Task: estimate the r²SCAN+rVV10 result for Ba-doped tetragonal (P42/nmc) HfO2 with Ba on 3.12% of cation sites and compensating vacancies on 1.56% of O sites (clamped to the polar phase's (111) plane at -1% biaxial strain, in its own lowest orientation, one quasi-random Hf31BaO63 cell) (remark: not checked against measurements; the tetragonal cell is distorted, and is tetragonal only on average).
Answer: pseudocubic lattice parameter, shortest axis 5.078 Å, b_pc (a_pc ≤ b_pc ≤ c_pc) 5.084 Å and long-axis lattice parameter of the pseudocubic cell 5.104 Å

Task: estimate the optB88-vdW//r²SCAN+rVV10 result for the reaction MoF6 → MoF5* + F* at a full inhibitor layer of (dimethylamino)trimethylsilane (bound by SiMe3(NMe2) + H* → SiC3H9* + C2H7N; 2.8 per nm²) on amorphous SiO2 with 4.1 OH per nm² (1.45 nm² cell) (remark: not checked against measurements; one patch of a glass that a learned potential made; the slab has a lower form).
Answer: energy change of reaction from isolated reactants to adsorbed products 0.24 eV

Task: estimate the r²SCAN+rVV10 result for one H2 molecule in glassy Ta2O5 (at one cell's bottleneck, in a ring of 5 Ta and 5 O atoms, centred 1.69 Å from the nearest atom of the undisturbed glass, closest contact H to O 1.92 Å) (remark: not checked against measurements; a learned potential made the glass).
Answer: permeation energy barrier ΔE_perm (top of the easiest pathway through the glass, with the free gas as zero) 1.49 eV, percolation barrier for diffusion through the glass, measured from the deepest site 1.45 eV and ΔZPE (permeation barrier) 0.19 eV

Q: What does DFT (r2SCAN) give for an O atom (bonded to 2 In and 1 Ga; 3.80 Å from the defect) at an O vacancy holding one H (charge -1; as H on metal; the missing O was bonded to 2 In and 2 Zn; nearest metals In at 1.3 Å, In at 1.7 Å, In at 2.8 Å, Zn at 3.8 Å and Ga at 3.8 Å) in amorphous 3:1:2 indium-gallium-zinc oxide (remark: not checked against measurements; a learned potential made the glass; metals trap two of the electrons, and in HSE06 such forms are almost never as stable as charge +1; without the cell's charged background, about 0.2 eV higher per unit of positive charge; with the core hole its sign may differ)?
A: The initial-state oxygen 1s core-electron binding energy minus its mean value in the film without defects is -0.43 eV and the O 1s BE shift (initial state only, same atom, defective minus pristine) is -0.45 eV.

Q: What does RPBE-D3//r²SCAN+rVV10 give for PEt3 adsorbed on hydroxylated α-Al2O3(0001), with 15.3 bridging OH per nm² (coverage 0.73 per nm², intact) (remark: not checked against measurements)?
A: The energy of adsorption, negative when adsorption is favorable is -0.80 eV.

Q: What does transition-state theory on RPBE//r²SCAN+rVV10 give for the reaction GeH2(g) + Cl* → GeH2Cl* (insertion in a surface bond) at a surface Si atom on chlorine-terminated Si(110) surface (1.25 nm² cell) (remark: not checked against measurements; includes the strain of a crowded layer)?
A: The lg(r/s⁻¹) per free surface site, gas → TS, 1 Torr, 400 °C is -7.0, the lg(r/s⁻¹) per free surface site, gas → TS, 1 Torr, 600 °C is -5.1, the lg(r/s⁻¹) per free surface site, gas → TS, 1 Torr, 800 °C is -3.8 and the lg(r/s⁻¹) per free surface site, gas → TS, 1 Torr, 1000 °C is -3.0.

Task: estimate the LC-ωPBE-D3(BJ)/SMD//B3LYP-D4 result for aqueous Ga-O scission with H2O2 as the etching species (no O-O cleavage, GaF2(H2O)-OGa(OH)2(H2O) cluster for Ga2O3) (3 further explicit waters, etchant at 1 mol/L, a path on which the metal first binds the new group) (remark: this method missed its lab check; includes the metal's uptake of water; the metal may hold too few waters; forms with a further bridge, which can be much lower, were left out).
Answer: Gibbs energy change ΔG for forming the prereaction complex from the separated reactants at 25 °C -9.9 kJ mol⁻¹, Gibbs free energy change at 25 °C from the separated reactants to transition state 1 (Ga-O bond-forming step) 8.2 kJ mol⁻¹, relative free energy of the pre-cleavage intermediate carrying a new non-aqua ligand on the metal (25 °C, sum of isolated reactants set to zero) -1.3 kJ mol⁻¹, Gibbs energy of the Ga–O cleavage transition state (TS2) at 25 °C measured from the reactants at infinite separation 40.3 kJ mol⁻¹ and ΔG(separated reactants → product complex) at 25 °C 23.4 kJ mol⁻¹

Task: estimate the r²SCAN with a full core hole result for an O atom (neighbours Ga at 1.84 Å (which has 4 O), Ga at 1.85 Å (4 O), Zn at 1.97 Å (4 O)) in amorphous 1:3:2 indium-gallium-zinc oxide (defect-free, quenched sample 2, 1 eV broadening, energy scale calibrated to ZnO's measured peak) (remark: not checked against measurements; a learned potential made the glass).
Answer: cross section at the 1st of 2 maxima in the O K-edge NEXAFS spectrum 1.42 Mb and cross section at the 2nd of 2 maxima in the O K-edge NEXAFS 0.88 Mb